{"compound": "m-HfO2", "system": "hydrogen in an interstitial position next to a fluorine atom occupying an oxygen lattice site (H(i)–F(O)), charge -1, spin 1/2, on the O site with 3 Hf at a mean 2.08 Å, about C1 symmetry, nucleus: Hf with 6 O at 2.10 to 2.20 Å and 1 F at 2.19 Å, with the most spin", "method": "DD-PBE0 on HSE06 geometries", "remark": "hardly checked against measurements for such a metal; this charge is never the stable one; the orbital term is left out, and may be large; the isotropic part lacks core polarization", "Hf-177 isotropic HFCC [MHz]": -6.81, "¹⁷⁷Hf anisotropic hyperfine parameter b (A∥ = a + 2b) [MHz]": 6.94}
{"compound": "one Sn atom on free-standing monolayer 1H-MoSe2 with one Mo vacancy", "system": "where it lands", "method": "r2SCAN+rVV10", "remark": "this method missed its lab check", "absolute out-of-plane displacement from the sheet mid-plane [Å]": 2.93}
{"compound": "Ti3AlC2 MAX phase", "method": "LAK", "remark": "not checked against measurements", "ρ₀λ product along a (constant mean free path approximation) [×10⁻¹⁶ Ω m²]": 15.0, "ρ₀λ product along c (constant mean free path approximation) [×10⁻¹⁶ Ω m²]": 67.2, "direction-averaged ρ₀λ product (constant mean free path approximation) [×10⁻¹⁶ Ω m²]": 20.2}
{"compound": "WCl5·CH3CH(CH3)OH adduct preceding gas-phase protolysis to W(CH3CH(CH3)O)Cl4 and HCl", "system": "spin-1/2 state", "method": "PBE0-D3(BJ)//ωB97X-D3(BJ)", "remark": "not checked against measurements; strong spin-orbit coupling is left out", "H_rel (298 K, separated reactants as zero) [kJ mol⁻¹]": -87.2}